Compound; Symmetry; System; Functional; Remark; Surface energy [J/m²]
BiGaO3(001); No. 14; 3.8 Å film; HISS+SOC; doubtful: it includes the strain energy of another functional's geometry; 0.30
In4AlP2Sb3(010); No. 44; 8.8 Å film; DFT-PBEsol; -; 0.52
HfO2; C2/m; (100) surface, 10.3 Å film; DFT-PBEsol; -; 1.13
LaTlSeTe(11-20); No. 160; 8.9 Å film; DFT (LDA); doubtful: it includes the strain energy of another functional's geometry; 0.58